Al3Ni2 (P-3m1), interstitial bromine atom (Br_i), most stable, Br-for-Ni kick-out, Br surrounded by 7 Al, host Ni relaxed off lattice sites
functional: r2SCAN
closest Br-Al contact: 2.25 Å
d(Br–V_Ni) with the vacancy at the nearest ideal Ni site: 0.59 Å